TaTiCN (space group P4/mmm), lattice fixed to that of TiHfCN
functional: PW91
calculated electronic band gap: 0.0 eV

AlMg (space group Fd-3m)
functional: r²SCAN
calculated electronic band gap: 0.0 eV
expt.: AlMg (phase not stated): band gap 0 eV (metallic, no gap)

cubic BAs (space group F-43m), (111) plane strained biaxially by -1.2%
functional: r²SCAN
calculated electronic band gap: 1.3 eV
expt.: unstrained BAs (cubic, F-43m): band gap 1.81 eV

RhAl2Sc (space group P4/mmm)
functional: PBEsol
calculated electronic band gap: 0.0 eV